Calculated properties

1. Si(100)-(2×1):Br with one Br per dimer Si atom, one impact of a neutral 50 eV Ar atom, at 75° polar incidence onto a 0 K slab, trajectory passing 1.18 Å from Br 2.1 Å over the top and 0.66 Å from Br 2.1 Å over the top, depths measured from the host's highest atom, positive downward, negative above: r²SCAN molecular dynamics (remark: one trajectory, not a mean) net potential-energy increase ΔE_p after 0.8 fs -0.02 eV, net potential-energy increase ΔE_p after 5 fs -0.02 eV, net potential-energy increase ΔE_p after 9.2 fs -0.02 eV, net potential-energy increase ΔE_p after 13.4 fs -0.03 eV, net potential-energy increase ΔE_p after 17.6 fs -0.03 eV, net potential-energy increase ΔE_p after 21.7 fs -0.02 eV